Crystal	Symmetry	Case	Theory	Result
Bi2O2Te	I4/mmm, #139	on the lattice of Bi2O2Se	PBE+D3(BJ)	Hill shear modulus 52.61 GPa; aggregate Young's modulus Y (VRH) 136.4 GPa; elastic modulus C11 182.3 GPa; elastic modulus C12 111.1 GPa; elastic modulus C13 76.25 GPa; elastic modulus C33 138.7 GPa
HgZn5Te6	Pm	-	Stillinger-Weber (force field)	Hill shear modulus 19.76 GPa; aggregate Young's modulus Y (VRH) 52.60 GPa; polycrystalline Poisson's ratio ν (Hill average) 0.331; isotropic aggregate VP 3.575 km s⁻¹; isotropic aggregate VS 1.796 km s⁻¹; Debye temperature from elastic constants 194.7 K